DFT results

Task: estimate the RPBE result for near-interfacial oxygen vacancy in the Si4O5N2/Si(001) system (0.3 Å into the amorphous Si4O5N2 from interface 1, total charge 0, reaction: Si-Si + HF → Si-F + H-Si) (remark: one path at one site in one model; not checked against measurements).
Answer: transition-state energy relative to the isolated neutral site and gas-phase HF 1.61 eV and E_FS relative to neutral site + HF(g) -0.70 eV

Q: What does LDA give for 1L-MoSe2 on 1L-WSe2 (antiparallel, AbA CbC) (sites lettered from the bottom, anions in capitals, strained to a common lattice, in an applied vertical field D/ε0, positive upward, atoms held fixed, steps are vacuum above minus below, without the applied field's own drop) (remark: not checked against measurements)?
A: The electrostatic potential step at D/ε_0 = -2 V/nm is -2296.2 mV, the electrostatic potential step at D/ε_0 = -1 V/nm is -1168.7 mV, the electrostatic potential step at D/ε_0 = -0.4 V/nm is -492.2 mV, the electrostatic potential step at D/ε_0 = 0 V/nm is -41.5 mV, the electrostatic potential step at D/ε_0 = 0.4 V/nm is 409.2 mV and the electrostatic potential step at D/ε_0 = 1 V/nm is 1085.3 mV.

Q: What does r²SCAN+rVV10 give for a T-phase (P42/nmc) HfO2 (101) film with 6 layers of metal ions and vacuum on both sides (indexed on a 3.6 × 3.6 × 5.2 Å cell, 1×2 cell, bare, doped with 1 Si for Hf per 89 Å² cell, dopants in the second cation layer) (remark: not checked against measurements)?
A: The average effective coordination number of Si is 4.0, the average length of the bonds formed by silicon is 1.673 Å, the average net Bader charge per Si atom is 3.21 e and the mean bond-vector change far from the dopant atoms is 0.04 Å.

Q: What does r²SCAN+rVV10 give for a regular Si-O bond near the interface of SiO2 on Si0.5Ge0.5(001) strained to Si (0.6 Å into the Si0.5Ge0.5 from interface 1, total charge 0, reaction: Si-O + H2 → Si-H + H-O) (remark: one path at one site in one model; not checked against measurements)?
A: The transition-state energy relative to the isolated neutral site and gas-phase H2 is 2.45 eV and the E_FS relative to neutral site + H2(g) is 1.79 eV.

Task: estimate the HSE06 ΔSCF on r²SCAN+rVV10 geometries result for an I atom (in HfI4; bonded to Hf; one of 3 alike) of reacted HfI4 (inserted into a surface Si-O bond) on amorphous SiO2 after drying, with 1.4 free OH/nm² and exposed, strained Si centers (coverage = 0.69/nm2) (remark: not checked against measurements; one small patch, and a learned potential made the glass; the surface is metastable, as it has a lower form; other products may be lower).
Answer: I 3d5/2 binding energy shift relative to I bonded to Hf in gas-phase HfI4 -0.99 eV

Q: What does transition-state theory on optB88-vdW//r²SCAN+rVV10 give for the reaction Mo(PhEt)2 → C16H19Mo* + H* (by C-H scission; Mo(PhEt)2 = bis(ethylbenzene)molybdenum) at a full inhibitor layer of acetylacetone (enol) (bound by Hacac → C5H7O2* + ½ H2; 3.3 per nm²) on clean (110) surface of molybdenum (at a gas pressure of 10 Pa, in a 1.54 nm² simulation cell) (remark: not checked against measurements; with estimated vibrations)?
A: The log10 of the first-order rate constant for reaction of the adsorbed species, in s⁻¹, at 250 °C is -7.9.

Q: What does rev-vdW-DF2 with HSE06 band edges give for substitutional Au (AuC) in cubic carbon (Fd-3m, #227) (Δμ_i = 0 for all elements, relative to the elemental phases) (remark: not converged with the cell's size; not checked against measurements)?
A: The defect formation energy with E_F halfway between the VBM and CBM is 15.34 eV and the stable charge state q at midgap E_F is 0.00 e.

Task: estimate the scalar-relativistic CCSD(T) result for a neutral B atom interacting with a neutral Cs atom in vacuum (lowest electronic state found, relative to the separated-atom limit) (remark: not checked against measurements; the basis may hold a barely bound electron too tightly).
Answer: interaction potential at an internuclear distance of 0.15 Å 9036.9 eV and interaction potential at an internuclear distance of 0.45 Å 822.3 eV